CdZn2F6 [Pbcn], (211) surface | DFT-r2SCAN | surface formation energy: 0.62 J/m²
(101) Ca5LaGe3 surface [Imm2] | DFT-r2SCAN | surface formation energy: 0.57 J/m²
Ba4WO7 [P21/c], (010) surface | DFT-r2SCAN (remark: perhaps lowered by a distortion) | surface formation energy: 0.62 J/m²
(10-4) In4Sn3O12 surface [P-1] | DFT-r2SCAN | surface formation energy: 1.04 J/m²
(331) Au2HfAl surface [Fm-3m] | DFT-PBEsol (remark: perhaps lowered by a distortion) | surface formation energy: 1.40 J/m²
Gd2Ti2O7 [Fd-3m], (111) surface | DFT-r2SCAN (remark: may be polar) | surface formation energy: 1.38 J/m²
(20-21) TiTaN2 surface [P63/mmc] | DFT-r2SCAN | surface formation energy: 2.16 J/m²
(100) Cu2ZnSiTe4 surface [Pc] | DFT-r2SCAN (remark: may be polar) | surface formation energy: 0.38 J/m²
Zn2PtO4 [Cm], (111) surface | DFT-r2SCAN (remark: may be polar) | surface formation energy: 1.60 J/m²
(101) La3GaC surface [Pnma] | DFT-PBEsol | surface formation energy: 0.81 J/m²
(112) NiCu2Au5 surface [P4/mmm], treated as non-magnetic | DFT-r2SCAN | surface formation energy: 1.12 J/m²
HfRu2Ta3O12 [Cmm2], (110) surface | DFT-r2SCAN | surface formation energy: 1.35 J/m²
Pd5Sb3 [C2/c], (20-1) surface | DFT-r2SCAN | surface formation energy: 0.64 J/m²
NiIrAs2Se2 [Pc], (100) surface | DFT-r2SCAN | surface formation energy: 0.64 J/m²
(012) ZrPdAgAu surface [Pmn21] | DFT-r2SCAN | surface formation energy: 1.36 J/m²
(10-11) LiTa3Os4 surface [R-3m] | DFT-r2SCAN | surface formation energy: 3.12 J/m²
(011) Zr3Ti2Si3 surface [Pnma] | DFT-r2SCAN | surface formation energy: 1.85 J/m²
(02-21) Ca9La2O12 surface [P-3m1] | DFT-r2SCAN (remark: may be polar) | surface formation energy: 0.98 J/m²
(1-10) SbAs7O20 surface [P1] | r2SCAN+rVV10 | surface formation energy: 1.12 J/m²
Nb2ZnN [Cmcm], (130) surface | DFT-r2SCAN | surface formation energy: 1.92 J/m²
ScWO4Cl [P4/nmm], (102) surface | DFT-r2SCAN | surface formation energy: 0.41 J/m²
(101) CuZn2AlS4 surface [I-42m] | DFT-r2SCAN | surface formation energy: 0.64 J/m²
(111) Ba8ZnB6N12 surface [Fd-3m] | DFT-r2SCAN | surface formation energy: 0.71 J/m²
(30-1) HfNb4C3NH surface [Cm] | DFT-r2SCAN | surface formation energy: 1.80 J/m²
Ti6O7N3 [Cm], (20-3) surface | DFT-r2SCAN | surface formation energy: 1.04 J/m²
(100) La3SiN surface [Pm-3m] | DFT-r2SCAN | surface formation energy: 0.76 J/m²
(021) CaAl3 surface [Cmcm] | DFT-r2SCAN | surface formation energy: 0.74 J/m²
Ni3Mn3V4O16 [C2], (13-1) surface | r2SCAN+U | surface formation energy: 0.94 J/m²
BiAu3O6 [R3m], (0001) surface | DFT-r2SCAN (remark: may be polar) | surface formation energy: 0.07 J/m²
(100) Ca2Cu2Zn surface [Immm] | DFT-PBEsol | surface formation energy: 0.70 J/m²
AcNi2As2 [Pnma], (302) surface, no spin | DFT-r2SCAN | surface formation energy: 1.07 J/m²
(10-1) LiZn6RuMo16O56 surface [P1] | DFT-r2SCAN (remark: may be polar) | surface formation energy: 0.27 J/m²